Calculated properties

amorphous indium-gallium oxide (1:5 In:Ga), O atom (bonded to 3 Ga; 3.77 Å from the defect) at an O vacancy holding two H (charge +2; as one H on metal and a hydroxyl; the missing O was bonded to 3 Ga; nearest metals Ga at 1.9 Å, Ga at 1.9 Å, Ga at 3.1 Å, Ga at 3.8 Å and Ga at 3.9 Å) / r²SCAN (remark: such values missed their lab check; a learned potential made the glass) / ¹⁷O quadrupole coupling C_Q (eQV_zz/h): 4.28 MHz / η_Q: 0.35
Si–N bond cleavage by OH⁻ at SiF2-NH in the SiF2NH(SiH2NH) ring (silicon nitride cluster model) in aqueous solution, with 3 extra explicit water molecules and 1 M etchant, via an associative route other than the lowest route identified / r²SCAN-D4/SMD//B3LYP-D4 (remark: this method missed its lab check; ωB97M-V's Si-N barriers are far below those from measured etch rates) / activation free energy at 25 °C (largest rise from the reactants or any earlier minimum): 34.5 kJ/mol
PdCl2 bulk (space group Pnnm), etch reaction PdCl2(s) + 2 H2O(g) → Pd(OH)2(g) + 2 HCl(g) / RPBE//r²SCAN+rVV10 (remark: only r2SCAN+rVV10 has a lab check's verdict) / net reaction energy per atom removed: 3.07 eV
amorphous gallium-zinc oxide (5:1 Ga:Zn), O atom (bonded to 2 Ga and 1 Zn; 3.76 Å from the defect) at interstitial H (charge +1; as a hydroxyl; nearest metals Ga at 2.4 Å, Ga at 2.4 Å, Ga at 2.8 Å, Zn at 2.9 Å and Ga at 3.0 Å) / r²SCAN (remark: such values missed their lab check; a learned potential made the glass) / ¹⁷O quadrupole coupling C_Q (eQV_zz/h): 6.18 MHz / η_Q: 0.05
N-substituted ZnTe (F-43m, 1.56% N occupancy on the Te site, 2.8×10²⁰ cm⁻³), periodic doping with neutral atoms, cell held at the pristine r2SCAN+rVV10 size and shape / r²SCAN (remark: the same calculation in HSE06 missed its lab check) / spin-orbit-induced change in the Drude effective mass of the dopant-free host with the same number of holes in rigid bands: 6 %
m-HfO2, yttrium-copper pair (Y_Hf–Cu_i), charge 0, atom: Y with 7 O at 2.17 to 2.33 Å, part of the defect / PBEsol ΔSCF on r²SCAN geometries (remark: such values missed their lab check, which had only other elements) / ΔE_B(Y 3d) relative to Y_Hf (q = -1): 0.34 eV
amorphous In-Zn oxide (In:Zn = 1:1), O atom (bonded to 2 In and 2 Zn; 3.97 Å from the defect) at interstitial H (charge -1; as a hydroxyl; nearest metals In at 2.6 Å, Zn at 2.6 Å, In at 2.6 Å, In at 2.9 Å and Zn at 2.9 Å) / LAK on r²SCAN geometries (remark: such values missed their lab check; a learned potential made the glass; metals trap two of the electrons, and in HSE06 such forms are almost never as stable as charge +1; includes a lasting rearrangement of the glass) / ¹⁷O quadrupole coupling C_Q (eQV_zz/h): 2.13 MHz
Ir (fcc) sigma-7 (321)[-111] symmetric tilt grain boundary with Ag solute, area per solute atom of 0.83 nm² / GGA-PBEsol (remark: the same calculation in r2SCAN missed its lab check) / E_seg,min (from a bulk Ir substitutional site, negative if bound): -0.40 eV
bare InP(110), O atom (bonded to O, and to P of the surface) of intact adsorbed O2, coverage 0.68 per nm² / PBEsol ΔSCF on r²SCAN+rVV10 geometries (remark: its lab check passed, but had no case like this; a bond of the surface opens; less sure, as electrons probably drifted into a level that the hole pulls down) / E_B(O 1s) (adsorbate-free surface E_vac = 0, calibrated to one experimental line): 537.00 eV
CH3CH(CH3)OH* → CH3C(CH3)OH* + H* on Mo(110) already carrying 2.9 × 10¹⁴ (CH3)3CN/cm², supercell area of 1.75 nm² / rev-vdW-DF2 (remark: this method missed its lab check on clean surfaces' barriers; the clean surface's cell may differ in width) / TS energy shift, covered minus clean surface, gas-referenced: 0.99 eV
AlN, technetium substituting for aluminum (Tc_Al), charge +2, spin 1, about C3v symmetry, nucleus: Tc with 4 N at 1.89 to 1.94 Å, part of the defect and with the most spin / r²SCAN on HSE06 geometries (remark: transition-metal guests' couplings missed their lab check; the orbital term is left out, and may be large) / isotropic hyperfine coupling constant a_iso of ⁹⁹Tc: -261 MHz / ⁹⁹Tc dipolar hyperfine constant b (A∥ = a + 2b): 23.5 MHz
H_i near HfO2/In-terminated InP(001), 1.3 Å into the InP from interface 2, the lower cation-terminated (001) face of InP against HfO2, bonded to 1 O at charge +1, bonded to 1 Hf + 1 In at charge -1 / HISS (remark: one site in one model; a metastable level in HSE06; its depth differs with its charge; the same calculation in HSE06 missed its lab check) / 0/-1 trap level above the InP valence band edge: 0.88 eV
gas-phase reaction CF2C(OH)CHC(CF3)OH → CF2CCHC(CF3)O + H2O / ωB97M(2)//PBE0-D3(BJ) (remark: not checked against measurements) / ΔH_r(T = 298 K): 115.7 kJ/mol
OH-terminated α-Al2O3(0001) with 5.1 terminal OH nm⁻² and 5.1 bridging OH nm⁻², band of the bend of OH bonded to three Al (mixed with the antisymmetric Al-O stretch of OH bonded to three Al; the lower in wavenumber of 2 such; 7 modes per cell), 1.4 nm² surface cell / rev-vdW-DF2 (remark: such values missed their lab check in r2SCAN+rVV10) / intensity-weighted average harmonic wavenumber: 661 cm-1
In-Ga-Zn oxide (amorphous, 2:3:1 metal atomic ratio), O atom (bonded to 2 In and 2 Ga; 2.74 Å from the defect) at an O vacancy (charge +2; the missing O was bonded to 1 In and 2 Ga; nearest metals Ga at 1.9 Å, Ga at 2.3 Å, In at 2.5 Å, In at 3.0 Å and Ga at 3.2 Å) / LAK on r²SCAN geometries (remark: such values missed their lab check; a learned potential made the glass) / ¹⁷O quadrupole coupling C_Q (eQV_zz/h): -1.80 MHz
amorphous In-Ga-Zn oxide (In:Ga:Zn = 3:1:1), O atom (bonded to 2 In and 1 Ga; 2.80 Å from the defect) at an O vacancy with one H 2.1 Å away (charge -1; as H on metal; the missing O was bonded to 1 In and 3 Zn; the metals nearest to the vacant site are Zn at 1.6 Å, Zn at 1.9 Å, In at 2.0 Å, Zn at 2.7 Å and Zn at 3.3 Å) / r²SCAN (remark: such values missed their lab check; a learned potential made the glass; it may ionize in a larger cell; metals trap two of the electrons, and in HSE06 such forms are almost never as stable as charge +1) / ¹⁷O quadrupole coupling C_Q (eQV_zz/h): 3.05 MHz / η_Q: 0.78
In-Ga-Zn oxide (amorphous, 1:1:4 metal atomic ratio), Zn atom (neighbours O at 1.84, 1.85 and 1.96 Å; nearest metal Zn at 2.77 Å; 3.69 Å from the defect) at an O vacancy (charge +2; the missing O was bonded to 1 Ga and 3 Zn; nearest metals Ga at 1.8 Å, Zn at 2.0 Å, Zn at 2.3 Å, Zn at 2.5 Å and Ga at 2.9 Å) / r²SCAN (remark: such values missed their lab check; a learned potential made the glass) / C_Q(⁶⁷Zn): 55.2 MHz / η_Q: 0.50
amorphous indium-zinc oxide (1:3 In:Zn), O atom (bonded to 4 Zn; 3.56 Å from the defect) at interstitial H (charge +1; as a hydroxyl; nearest metals Zn at 2.3 Å, Zn at 2.4 Å, Zn at 2.5 Å, Zn at 2.8 Å and In at 3.3 Å) / HSE06 on r²SCAN geometries (remark: such values missed their lab check; a learned potential made the glass; includes a lasting rearrangement of the glass) / ¹⁷O quadrupole coupling C_Q (eQV_zz/h): 1.76 MHz
splitting of surface-bound AlH(CH3)2 into adsorbed Al(CH3)2 and one hydrogen adatom on the aluminum-terminated (110) face of Al3Ti precovered with 15.0 fluorine atoms per square nanometer, supercell area of 1.4 nm² / harmonic transition-state theory on r²SCAN+rVV10//rev-vdW-DF2 (remark: the same calculation in rev-vdW-DF2 missed its lab check on clean surfaces' barriers; the surface itself rearranges; an adsorbed state may be short-lived; the layer has a lower arrangement that the search missed; the saddle has no imaginary mode on a rigid slab; may include a further rebuilding of the surface) / log10(k_f/s⁻¹) at 200 °C: 9.5 / log10(k_f/s⁻¹) at 300 °C: 10.0 / log10(k_f/s⁻¹) at 400 °C: 10.4
gaseous TaCl4(NHMe), name: tetrachloro(methylamido)tantalum / G0W0@ωB97X-D3(BJ)//ωB97X-D3(BJ) (remark: not checked against measurements) / BE of occupied level 19 (levels counted from the highest, degeneracies grouped): 27.9 eV
substrate-free TiO2 film (tetragonal rutile, P42/mnm) with (110) orientation and 6 layers of cations, 2×1 lateral cell (38 Å²), no adsorbates, 1 substitutional Hf at Ti sites, dopants in the subsurface cation layer / one-shot HSE06 on r²SCAN+rVV10 orbitals and geometries (remark: not checked against measurements; the k-mesh can miss a band edge) / depth of the valence band maximum below the vacuum level of the face near the dopants: 8.58 eV / IE (face away from the dopants): 8.30 eV
asymmetric 61.9° grain boundary (1 -5 5)/(-7 -1 1) (Σ17) in bcc Ta / LAK + Landauer transport (remark: the same calculation in r2SCAN missed its lab check; may depend on the cell's size; may not be converged) / areal resistance: 0.825 fΩ m² / average reflection probability R for electrons incident from the (1 -5 5) grain: 57.0 % / average reflection probability R for electrons incident from the (-7 -1 1) grain: 58.4 % / area-normalized Landauer conductance: 0.6992 ×10¹⁵ S/m²
bare Cu(111) surface, Br atom (bonded to 3 Cu of the surface) of reacted SiH2Br2 (split into BrH2Si (on Cu) and Br (on Cu)), 1.14 nm⁻² coverage / r²SCAN ΔSCF on r²SCAN+rVV10 geometries (remark: its lab check passed, but had no case like this; other products may be lower) / BE(Br 3d5/2) relative to the Fermi edge with single-line experimental calibration: 68.72 eV
bare Al(111), Si atom (in Cl5Si2; bonded to 2 Cl and Si, and to Al of the surface) of reacted Si2Cl6 (split into Cl5Si2 (on Al) and Cl (on Al)), coverage 0.91 per nm² / RPBE ΔSCF on r²SCAN+rVV10 geometries (remark: its lab check passed, but had no case like this; other products may be lower) / BE(Si 2p3/2) relative to the Fermi edge with single-line experimental calibration: 101.01 eV
amorphous HfO2 film on amorphous InGaZnO4, O atom (bonded to 1 Ga at 1.82 Å, 1 Hf at 2.01 Å and 1 In at 2.19 Å; 2.2 Å from the defect's centre; 0.9 Å into the amorphous InGaZnO4 from the interface) at an O vacancy (charge 0; 0.9 Å into the amorphous InGaZnO4 from the interface) in a stack / HSE06 ΔSCF (remark: atoms' shifts narrowly missed their lab check; one small model of the interface) / E_B(O 1s, with defect) − E_B(O 1s, same atom without defect): -0.40 eV
aqueous conversion of [Zn(C6H5N3)2(H2O)4]²⁺ (octahedral, singlet, ligand bound by 2 ring N, protonated at ring N ×2) to [Zn(C6H5N3)2(H2O)2]²⁺ (tetrahedral, singlet, ligand bound by 2 ring N, protonated at ring N ×2), balanced by liquid water; ligand, in any protonation state: benzotriazole / r²SCAN-D4/SMD//B3LYP-D4 with no outer waters (remark: not checked against measurements) / ΔG⦵ at 25 °C: 19.5 kJ/mol
O vacancy holding one H in amorphous In-Sc oxide (In:Sc = 5:1), averaged over sites / r²SCAN (remark: a learned potential made the glass; not checked against measurements; leaves out levels buried in the valence band, so may be too shallow; some of its traps are shallow in r2SCAN, and may ionise in a larger cell) / E_KS − E_CBM for the filled defect level, q = -1: -0.44 eV
β-Ga2O3 (space group C2/m), titanium-hydrogen pair (Ti_Ga–H_i), 6-fold O-coordinated Ga site, mean distance 2.00 Å, total magnetic moment 0 μB for q = +2 and 1 μB for q = +1, metastable configuration for q = +1 / DD-r²SCAN + one-dimensional multiphonon theory with HSE06 coupling (remark: the pair isn't bound at some charges; other routes probably dominate; such values missed their lab check badly, and real capture can be far faster) / electron capture cross section by direct multiphonon emission at 300 K for the defect in charge state +2: 2.6e-17 cm²
hydroxyl-terminated bixbyite In2O3(111) with 3.4 bridging OH groups per square nanometer, surface In atom (bonded to 5 O, and to O of the adsorbate; 1.2 Å below the adsorbate-free surface's top heavy atom; In-O 2.10 to 2.34 Å, In-adsorbate O 2.33 Å) beside intact adsorbed HCOOH, 0.56 nm⁻² coverage / HSE06 ΔSCF on r²SCAN+rVV10 geometries (remark: at best metastable, as a reacted form is lower) / binding energy offset of the indium 3d5/2 photoemission peak from the substrate's own peak: 0.15 eV
amorphous In-Ga-Zn oxide (In:Ga:Zn = 2:1:1), In atom (bonded to 5 O; 3.55 Å from the defect) at an O vacancy with one H 3.4 Å away (charge -1; as H on metal; the missing O was bonded to 3 In and 1 Zn; the metals nearest to the vacant site are Ga at 1.6 Å, In at 1.7 Å, In at 2.4 Å, Zn at 3.0 Å and In at 3.6 Å) / r²SCAN (remark: not checked against measurements; a learned potential made the glass; metals trap two of the electrons, and in HSE06 such forms are almost never as stable as charge +1; without the cell's charged background, about 0.2 eV higher per unit of positive charge; with the core hole its sign may differ) / In 1s binding energy shift without final-state effects, relative to the In average in the defect-free film: 0.31 eV / initial-state contribution to the In 1s binding energy shift, referenced to the same atom with no defect present: 0.00 eV
Si(100)-(2×1), with one Cl on each dimer atom, one impact of a neutral 5 eV Cl atom, incident along the normal, on a line that passes 1.91 Å from Si 1.2 Å below the top and 0.14 Å from Si 2.5 Å below the top, slab at 0 K, depths below the host's highest atom, negative above it / r²SCAN molecular dynamics (remark: one trajectory, not a mean) / depth coordinate of the projectile at time 75.3 fs: -0.79 Å / depth coordinate of the projectile at time 87.1 fs: -0.16 Å / depth coordinate of the projectile at time 101.7 fs: 0.44 Å / depth coordinate of the projectile at time 104.7 fs: 0.52 Å / depth coordinate of the projectile at time 182.7 fs: 1.23 Å / depth coordinate of the projectile at time 224.7 fs: 1.48 Å
vacant O site in amorphous Al–Sn–Zn oxide (Al:Sn:Zn = 1:2:4), site average, E_F at the conduction-band edge, referenced to ½O2 / HISS (remark: a learned potential made the glass; not checked against measurements) / defect formation energy, q = +2: 4.85 eV / defect formation energy, q = 0: 3.64 eV